| formula | symmetry | functional | remark | ΔE_f [eV atom⁻¹] |
|---|---|---|---|---|
| tetragonal AuMn2Ni2 | P4/mbm, No. 127 | HSE | doubtful: it includes the strain energy of another functional's geometry | -0.12 |